Crystal & Space group & Method & Elastic Debye temperature [K] \\
\hline
tetragonal YZnIn2 & P4/mmm, No. 123 & DFT (PBEsol) & 294.1 \\
Hf2V2CN3 & P4/mmm & DFT (PBEsol) & 632.8 \\
Ag3As & Pmmn & DFT (PBEsol) & 202.4 \\
orthorhombic GaAlBAs3 & C2221, No. 20 & PET-MAD-S 1.6 (machine-learned potential) & 435.6 \\
orthorhombic ScZr4Tl & Cmmm, No. 65 & DFT (PBEsol) & 244.6 \\
Ga2Al2PSb3 & Pmm2 & DFT (PBEsol) & 297.6 \\
LaSc3 & P-6m2 & HSE06 hybrid DFT & 257.5 \\
rhombohedral BaB2HfO6 & R-3c, No. 167 & DFT (PBEsol) & 359.2 \\
hexagonal YNiRh & P-6m2, No. 187 & HSE06 hybrid DFT & 295.5 \\
tetragonal Ti2ZnSn & P4/mmm, No. 123 & DFT (PBEsol) & 404.2 \\
rhombohedral Ca2ScBiO6 & R-3, No. 148 & HSE06 hybrid DFT & 517.4 \\
hexagonal LaTeF & P63/mmc, No. 194 & AM05 & 276.1 \\